{"formula": "TaTe2H", "sg": "R3m", "xc": "PET-OMAD-S+D3(BJ) (machine-learned potential)", "remark": "without LO-TO splitting", "highest Γ-point phonon frequency [1/cm]": 1058}
{"formula": "ZnIn2Se4", "sg": "P-42m", "case": "+1% biaxial strain in the (001) plane", "xc": "vdW-DF3-opt1", "strain energy [meV/atom]": 0.658, "average in-plane stress (tensile positive) [GPa]": 0.474}